DFT results

PBE predicts that GaAl2N3 (P3m1, no. 156) (remark: doubtful) has a hole eff. mass (directional harmonic avg.) of 0.556 m0. PBE gives Pt5InAs (P4/mmm, no. 123) a density of 16.42 g/cm³, a ⟨d_NN⟩ of 2.636 Å, a lattice constant a of 4.058 Å, a c-axis length of 7.155 Å and a ⟨d_NN⟩ (As site, 8-fold coordination) of 2.543 Å. In the lab, Pt5InAs (P4/mmm) shows a = 3.997, c = 7.055 Å (tetragonal).